Calculations on SrAg3Zn2 [Cmcm, orthorhombic] with r2SCAN yield a C11 of 77.0 GPa, a C12 of 40.6 GPa, a C13 of 40.4 GPa, a C22 of 97.4 GPa, a C23 of 55.1 GPa and a C33 of 103 GPa. Calculations on Mn2Fe2IrPtAl2 [P-4m2, tetragonal] with r2SCAN yield a ⟨q_Bader⟩(Mn) of 0.70 e, a ⟨q_Bader⟩(Fe) of -0.11 e, a ⟨q_Bader⟩(Ir) of -2.58 e, a ⟨q_Bader⟩(Pt) of -2.36 e and a ⟨q_Bader⟩(Al) of 1.88 e. With r2SCAN, we obtain for Y4PdSeS2 [P2/m, monoclinic] a product of resistivity and electron mean free path along the least favourable axis of 27.0 ×10⁻¹⁶ Ω m². Calculations on BaSnS3 [Pnma, orthorhombic] with r2SCAN+rVV10 yield a dE_g/dP of -7.9 meV/GPa, a calculated dE_g/d ln V of 0.44 eV, a calculated hydrostatic deformation potential of the lowest direct gap (dE/d ln V) of 0.07 eV and a B of 55.6 GPa. Calculations on Sr3Pt2Al9 [Immm, orthorhombic] with r2SCAN yield an E_f of -0.53 eV per atom. Calculations on YRu2Zn2C [P4/mmm, tetragonal] with r2SCAN yield a Fermi-level DOS projected onto Y 4d orbitals (per eV per Y atom) of 0.58, a Fermi-level DOS projected onto Ru 4d orbitals (per eV per Ru atom) of 0.57, a Fermi-level DOS projected onto Zn 3d orbitals (per eV per Zn atom) of 0.015 and a Fermi-level DOS projected onto C 2p orbitals (per eV per C atom) of 0.16. Calculations on SrHfSi2O7 [C2, monoclinic] with r2SCAN shifted to the HSE06 gap yield a direct-transition absorption onset at α = 1 × 10⁴ cm⁻¹ of 7.19 eV, a calculated absorption edge offset above Eg of 0.33 eV, a direct-transition absorption onset at α = 10 × 10⁴ cm⁻¹ of 7.42 eV, an α at 589 nm (direct transitions only) of 0.00 per μm and an ideal solar cell efficiency for a 0.5 μm thick absorber with direct absorption only of 0.0 %. With r2SCAN+rVV10, we obtain for rhombohedral Sb2Se3 a density-of-states mass of conduction electrons of 0.14 m₀, a 300 K effective density of conduction-band states NC of 1.3e+18 per cm³, an energy separation to the next conduction band of 0.75 eV, a valence-band hole effective mass of 0.22 m₀, a valence band DOS mass of 0.20 m₀ and a Nv at 300 K of 2.3e+18 per cm³. With r2SCAN, we obtain for CmHO [F-43m] a magnitude of the Cm spin magnetic moment with spin-orbit coupling of 6.20 Bohr magnetons. With r2SCAN, we obtain for BaSrHfZrO6 [P21, monoclinic] a conduction-band effective mass of 0.62 m₀. With r2SCAN, we obtain for YSc2HfN4 [P2/m, monoclinic] an Im ε_inter at ħω = 0.5 eV of 0.18, an Im ε_inter at ħω = 0.75 eV of 1.4, an Im ε_inter at ħω = 1 eV of 1.4, an Im ε_inter at ħω = 1.25 eV of 0.43, an Im ε_inter at ħω = 1.5 eV of 0.22 and an Im ε_inter at ħω = 2 eV of 0.09. Calculations on K2BaCdAs2 [Pmc21, orthorhombic] with r2SCAN+rVV10 yield a ⟨V_Bader⟩(K) of 22.8 Å3, a ⟨V_Bader⟩(Ba) of 28.2 Å3, a ⟨V_Bader⟩(Cd) of 25.1 Å3 and a ⟨V_Bader⟩(As) of 40.9 Å3. With r2SCAN+rVV10, we obtain for CuAuGa2Te4 [I-4] a dE_g/dP of 85.7 meV/GPa, a calculated dE_g/d ln V of -4.92 eV, a calculated hydrostatic deformation potential of the lowest direct gap (dE/d ln V) of -4.92 eV and a B of 57.4 GPa. Calculations on BaLaAu2Sb2 [P63/mmc, hexagonal] with r2SCAN+rVV10 yield a density of states at the Fermi energy including spin-orbit interaction of 0.36 per eV per atom. With r2SCAN+rVV10, we obtain for C13H16N4O2 [P-1, triclinic] a closest H–N contact distance of 1.01 Å, a closest H–O contact distance of 1.04 Å, a closest C–H contact distance of 1.08 Å, a closest C–O contact distance of 1.24 Å, a closest C–N contact distance of 1.34 Å and a shortest C–C distance of 1.38 Å. With r2SCAN, we obtain for HfAuZn3 [Pnma] a calculated energy gap of 0.00 eV. Calculations on SrPdAu4 [F-43m, cubic] with r2SCAN yield a shortest Au–Au distance of 2.76 Å, a closest Pd–Au contact distance of 3.25 Å and a closest Sr–Au contact distance of 3.25 Å. Calculations on HfCoIrZn [F-43m, cubic] with r2SCAN yield a density of states at the Fermi energy including spin-orbit interaction of 0.31 per eV per atom and a SOC-corrected cohesive energy of 5.16 eV per atom. Calculations on Pd2ZnIn [P4/mmm, tetragonal] with r2SCAN yield a real relative permittivity (n² − k²) at 633 nm of -7.5 and an imaginary part of the dielectric constant at a wavelength of 633 nm of 3.8. With r2SCAN with spin–orbit coupling, we obtain for AgAuF3 [P21/c] a spin splitting ΔEVB of 0.00 meV, a valence-band spin-splitting coefficient α of 0.00 eV Å, a magnitude of the conduction-band spin splitting of 0.00 meV and a conduction-band spin-splitting constant α of 0.00 eV Å. With r2SCAN with spin–orbit coupling, we obtain for Cs2Sn2O3 [I213, cubic] a spin splitting ΔEVB of 0.00 meV, a magnitude of the conduction-band spin splitting of 30 meV and a conduction-band spin-splitting constant α of 0.49 eV Å. With r2SCAN, we obtain for Lu2O2Se [P63/mmc] an energy separation between the two highest valence bands of 0.00 eV. With r2SCAN+rVV10, we obtain for GaSn2Sb [I-42d, tetragonal] a solar absorptivity of the opaque material of 53 %, a daylight transmission at 10 nm thickness of 26 %, a width of the hyperbolic region of 0.00 eV and an average interband ε₂ between 800 and 2500 nm of 12. With r2SCAN+U, we obtain for GeV2O6 [P-1, triclinic] a C11 of 452 GPa, a C12 of 80.3 GPa, a C13 of 109 GPa, a C22 of 175 GPa, a C23 of 141 GPa and a C33 of 290 GPa. Calculations on MnFe3P2 [Pmc21, orthorhombic] with r2SCAN yield an unscreened plasma frequency of 1.85 eV, a Fermi velocity vF (rms) of 1.64 ×10⁵ m/s, a resistivity–mean free path product (ρλ) of 26.5 ×10⁻¹⁶ Ω m², a minimum plasma frequency of 1.75 eV, a maximum Drude plasma frequency of 1.91 eV and a figure of merit ρλ along the optimal transport axis of 26.0 ×10⁻¹⁶ Ω m². Calculations on KNiRuCl6 [P312] with r2SCAN+U+rVV10 yield a K-site Vzz of -1.56 ×10²¹ V/m², an EFG asymmetry parameter η at the K site of 0.02, a K quadrupolar coupling constant CQ (absolute value) of 2.28 MHz, a highest NQR transition frequency for K of 1.14 MHz, a Ni-site Vzz of 1.16 ×10²¹ V/m² and an EFG asymmetry parameter η at the Ni site of 0.09. With r2SCAN, we obtain for SrBe2N2 [I4/mcm] a bulk modulus K of 113 GPa. With r2SCAN+rVV10, we obtain for SrYAuTe3 [Cmcm] a hole effective mass along the a axis of 0.18 m₀, an effective mass of holes in the c direction of 0.78 m₀ and a mh* (∥ b) of 1.2 m₀. Calculations on Fr3Am2Cl8 [P-1, triclinic] with HSE06 yield a calculated Eg^dir of 0.15 eV. Calculations on Zr2Ir2Ga [C2/c] with r2SCAN yield an Im ε_inter at ħω = 0.5 eV of 65, an Im ε_inter at ħω = 0.75 eV of 49, an Im ε_inter at ħω = 1 eV of 41, an Im ε_inter at ħω = 1.25 eV of 29, an Im ε_inter at ħω = 1.5 eV of 24 and an Im ε_inter at ħω = 2 eV of 22. With r2SCAN+rVV10, we obtain for C9H11AlN2 [C2/m] a mh* (∥ b) of 1.5 m₀, a mh* normal to the bc plane of 1.9 m₀ and an effective mass of holes in the c direction of 3.7 m₀. With r2SCAN shifted to the HSE06 gap, we obtain for La2TiO5 [Pnma] a long-wavelength index of refraction of 1.99, a high-frequency dielectric constant of 3.98, a real refractive index (589 nm) of 2.04, a long-wavelength Δn of 0.005, a Δn(589 nm) of 0.007 and an Abbe's number of 35.